First-principles data

Hf2ZrN4 (Cmcm) / r2SCAN meta-GGA / m_e*: 0.41 m_e
Al2SiTe (#33), (120) facet / r2SCAN+rVV10 / IP: 5.26 eV
ordered Hf0.75Zr2.25O (#155), (11-23) facet / r2SCAN meta-GGA / E_surf: 1.93 J/m^2
thallium copper tin telluride Tl2Cu2SnTe4 (#42) / HSE06 hybrid DFT / calculated E_g^dir: 0.99 eV / ρ_calc: 7.31 g cm⁻³ / decomposition energy (negative if stable): 9 meV atom⁻¹
Ga8O18B4 (#8) / r2SCAN meta-GGA / electronic part of the relative permittivity at the r²SCAN level: 3.00
GdPd5Al2 (I4/mmm), (114) surface / r2SCAN meta-GGA / E_surf: 1.54 J/m^2
copper germanium telluride (#44) / r2SCAN meta-GGA (remark: only rough, in a semimetal) / second-highest principal plasma energy divided by the highest: 0.76
Mn-Ru compound MnRu3 (#194) / r2SCAN+DMFT at 600 K with a fixed double counting / relative resistivity variation (assumed scattering rate 1/τ → 0.1/τ): 72 %
Ac5Rh2O12 (C2/m) / r2SCAN meta-GGA / modulus of rigidity: 51 GPa / modulus of elasticity: 135 GPa
Y2TeSe2 (Immm) / rev-vdW-DF2 / average volume per atom: 31.5 Å³/atom
molybdenum silicide Mo3Si4 (#139) / DFT (PBEsol) / resistivity ρ at 300 K: 37.1 μΩ-cm
silver nickel palladium oxide AgNiPd2O6 (#12) / r2SCAN meta-GGA / average volume per atom: 13.1 Å³/atom
Sr3OsO7 (P4/mbm) / r2SCAN meta-GGA / formation energy per atom: -2.21 eV atom⁻¹
holmium rhodium arsenide Ho2Rh12As7 (#147) / r2SCAN meta-GGA / formation energy per atom: -0.76 eV atom⁻¹
zinc manganese iron oxide ZnMnFe4O8 (#216) / r2SCAN+U / modulus of rigidity: 70 GPa / modulus of elasticity: 185 GPa
Hf-Au compound HfAu3 (#59) / the bands' velocities (r2SCAN, with PBEsol's spin-orbit correction) / plasma energy ħω_p calculated with r2SCAN, including any SOC shift: 4.54 eV
Ho-Mg compound Ho2Mg (#139) / r2SCAN+rVV10 (remark: 4f moments left out) / magnetic moment: 0.34 Bohr magnetons per atom
CaSnB2O6 (#148) / r2SCAN meta-GGA / lattice contribution to the thermal conductivity along a at 300 K (Boltzmann transport, r2SCAN functional): 12.94 W m-1 K-1 / b-axis κ_l at T = 300 K obtained by solving the BTE with the r²SCAN functional: 12.94 W m-1 K-1 / r2SCAN BTE lattice thermal conductivity along c at 300 K: 7.68 W m-1 K-1 / mean free path above which phonons carry half of the heat at 300 K (Boltzmann transport, r²SCAN): 54.1 nm / Tr(κ_L)/3 of the isotopically pure material at 300 K (BTE, r2SCAN functional): 11.49 W m-1 K-1 / four-phonon contribution to the total scattering rate of heat-carrying phonons at 300 K (BTE, r2SCAN): 4.0 %
CdInPS (R3m) / Boltzmann equation in r2SCAN / off-diagonal fraction κ_OD/κ_L at 300 K (BTE, r2SCAN): 0.34 % / ratio of maximum to minimum directional lattice thermal conductivity at 300 K from the Boltzmann transport equation with the r2SCAN functional: 1.07 / r2SCAN BTE phonon thermal conductivity κ_ph in the direction of poorest heat conduction at 300 K: 17.74 W m-1 K-1 / average frequency-normalised phonon linewidth at 300 K (Boltzmann transport, r2SCAN): 0.63 % / average κ_L (r2SCAN, 300 K): 18.52 W m-1 K-1
CrNbO4 (C2/m) / r2SCAN meta-GGA / formation energy per atom: -2.72 eV atom⁻¹
Mg2CdZn2Se5 (C2) / r2SCAN meta-GGA / formation energy per atom: -1.07 eV atom⁻¹
InCuGeSe4 (#82) / r2SCAN+rVV10 / largest principal value of the r2SCAN BTE lattice thermal conductivity tensor at 300 K: 6.16 W m-1 K-1 / increase in lattice thermal conductivity on isotopic purification at 300 K (dispersion-corrected r2SCAN): 1.46 %
TaMgLaCaO6 (#7) / r2SCANh / calculated E_g^dir: 5.69 eV / bandgap calculated with spin–orbit coupling (SOC): 5.62 eV / ρ_calc: 6.50 g cm⁻³ / decomposition energy (negative if stable): -23 meV atom⁻¹
LiSi2P3 (#36) / HSE06 hybrid DFT / calculated E_g^dir: 2.37 eV